DFT results

zinc(II) sulfide (ZnS) in No. 160 (ε_biax = +4.5% in the (0001) plane, all other strains zero) was studied in DFT-PBEsol, where its calculated Eg (direct) equals 1.663 eV. Measurements on unstrained ZnS (sphalerite, F-43m) find a band gap of 3.6 eV.

silver aluminum disulfide (AgAlS2) in No. 156 (+1.5% (11-20) biaxial strain) was studied in AM05, where its calculated Eg (direct) equals 1.747 eV. In the lab, unstrained AgAlS2 (chalcopyrite, I-42d) shows a band gap of 3.13 eV.

GaAl3Sb4 in No. 121 was studied in DFT-PBEsol, where its calculated Eg (direct) equals 0.935 eV.

Al2TeSe4 in I4/m was studied in hybrid DFT (HSE06), where its calculated Eg (direct) equals 2.636 eV.